First-principles data

Crystal	Space group	Method	Remark	Formation energy [eV per atom]
tetragonal PtCu3As2	P-4m2, tetragonal	MACE-MPA-0 (machine-learned potential)	-	-0.05
orthorhombic InGaAsBi	Pmm2, orthorhombic	SCAN	doubtful: it includes the strain energy of another functional's geometry	-0.13
Sn2GeSi	Cm	DFT-PBE	doubtful: it includes the strain energy of another functional's geometry	0.24
monoclinic SnGe2Se3	Cm, monoclinic	DFT-PBE	-	-0.29